Simulation summary

With GGA-PBEsol, we obtain for tetragonal Nb2Ir2GaSb [I-42d] a bulk modulus of 193 GPa.
With HISS, we obtain for the (11-20) surface of rhombohedral nickel(III) fluoride (NiF3) [R-3] (4.8 Å thick) a largest spin moment on one atom of 0.958 μB.
With GGA-PBEsol, we obtain for a neutral selenium vacancy defect (Vac(Se)) (site 3 of 4) in monoclinic Hf3PtSe8 [C2/m] (simulation box of 36 atoms) (remark: doubtful) a net spin moment of the cell of 0.000 μB.
Calculations on orthorhombic ordered Si0.5Ge0.25Sn0.25 [Ama2] with r2SCAN meta-GGA yield a lattice constant a of 4.060 Å, a lattice constant b of 11.58 Å and a lattice constant c of 8.233 Å.